## OH-terminated amorphous SiO2 (4.1 OH nm⁻²), (2,4-dimethylpentadienyl)(ethylcyclopentadienyl)ruthenium adsorbed on a full inhibitor layer of acetic acid (bound by AcOH + OH* → C2H3O2* + H2O; 3.4 per nm²), surface cell area 1.45 nm², p = 10 Pa
transition-state theory on optB88-vdW//r2SCAN+rVV10 results
remark: not checked against measurements; crowded by its periodic images; one patch of a glass that a learned potential made; the slab has a lower form; with estimated vibrations
log10 of the fractional coverage of physisorbed or chemisorbed intact molecules in equilibrium with the gas at 250 °C, not counting reactions: -5.7

## amorphous Si3N4 with 4.3 NH2 and 4.3 NH per nm², tricarbonyl(trimethylenemethane)ruthenium adsorbed on a full inhibitor layer of butanoic acid (bound by nPrCOOH + NH2* → C4H7O2* + NH3; 4.3 per nm²), less one molecule per cell,, 1.16 nm² cell, gas at 10 Pa
transition-state theory on optB88-vdW//r2SCAN+rVV10 results
remark: not checked against measurements; one patch of a glass that a learned potential made; the slab has a lower form; with estimated vibrations
log10 of the fractional coverage of physisorbed or chemisorbed intact molecules in equilibrium with the gas at 250 °C, not counting reactions: -7.0